DFT results

Formula; Symmetry; System; Functional; Result; experiment
molybdenum trioxide (MoO3); Cmcm; -; GW (G0W0@r2SCAN); calculated band gap Eg 0.68 eV; MoO3 (α, orthorhombic): band gap 3.0 eV (bulk, approximate value)
intermetallic Co2Ni2CuAl5; P2/m; -; LDA; electronic density of states near the Fermi level (within about 0.2 eV) 0.486 states/eV per atom; -
Ti5Ni4Al; P4/mmm; -; MACE-MPA-0 (machine-learned potential); bulk modulus B0 136 GPa; -
2H-YCuO2; P63/mmc; -4.5% biaxial strain in the (0001) plane; G0W0+BSE; median optical excitation energy 6.055 eV; -